Calculated properties

Within r2SCAN, La2Ru2Si2B (space group C2/m) is found to have a small-sphere absorption in water over the 400–700 nm range of 13 μm²/μm³ and a small-sphere absorption in water over the 700–1350 nm range of 5.9 μm²/μm³.
Within r2SCAN, B2 ScZn (space group #221) is found to have a small-sphere absorption in water over the 400–700 nm range of 17 μm²/μm³ and a small-sphere absorption in water over the 700–1350 nm range of 7.0 μm²/μm³.
the hafnium titanium silver germanide HfTiAg2Ge4 (space group #99) was studied in r2SCAN, where its small-sphere absorption in water over the 400–700 nm range equals 13 μm²/μm³ and its small-sphere absorption in water over the 700–1350 nm range equals 3.8 μm²/μm³.
Within r2SCAN, IrPdAs (space group P4/nmm) is found to have a small-sphere absorption in water over the 400–700 nm range of 14 μm²/μm³ and a small-sphere absorption in water over the 700–1350 nm range of 2.7 μm²/μm³.
the Sm-Cu-In compound Sm2Cu2In (space group #127) was studied in r2SCAN, where its small-sphere absorption in water over the 400–700 nm range equals 17 μm²/μm³ and its small-sphere absorption in water over the 700–1350 nm range equals 6.7 μm²/μm³.
the strontium indium oxide Sr4InO5 (space group #79) was studied in r2SCAN, where its small-sphere absorption in water over the 400–700 nm range equals 1.7 μm²/μm³ and its small-sphere absorption in water over the 700–1350 nm range equals 9.6 μm²/μm³.
the lanthanum rhodium gallium germanide La2Rh3GaGe4 (space group #115) was studied in r2SCAN, where its small-sphere absorption in water over the 400–700 nm range equals 19 μm²/μm³ and its small-sphere absorption in water over the 700–1350 nm range equals 6.1 μm²/μm³.
the Ba-Ag-Zn compound Ba3Ag2Zn3 (space group #63) was studied in r2SCAN, where its small-sphere absorption in water over the 400–700 nm range equals 42 μm²/μm³ and its small-sphere absorption in water over the 700–1350 nm range equals 5.3 μm²/μm³.